DFT results

formula, system, functional, result
"H-covered Si(001)-2×1, strained by −3.0% in its plane", "neutral Sb atom on Si's site, 2.22 nm² cell", r²SCAN+rVV10, "mean length of the Sb atom's bonds to the host (in the top atomic layer, without that site's H) 2.61 Å"
clean Si(001)-(2×1) with its surface layer replaced by Ge, "neutral Sb atom on Si's site, 2.36 nm² simulation cell", r²SCAN+rVV10, mean distance from Sb in the second atomic layer to its bonded host neighbours 2.62 angstrom; mean length of the Sb atom's bonds to the host (in the third atomic layer (between the dimer rows)) 2.58 Å; mean length of the Sb atom's bonds to the host (in the third atomic layer (under a dimer row)) 2.80 Å; mean length of the Sb atom's bonds to the host (in the fourth atomic layer (between the dimer rows)) 2.58 Å; mean length of the Sb atom's bonds to the host (in the fourth atomic layer (under a dimer row)) 2.55 Å; average bond length between a Sb atom in the sixth atomic layer and its host neighbors 2.56 angstrom